First-principles data

| Formula | Space group | Theory | E_form [eV per atom] |
|---|---|---|---|
| Y6Zn2AlIn3 | I4mm | PET-OMat-S (machine-learned potential) | -0.46 |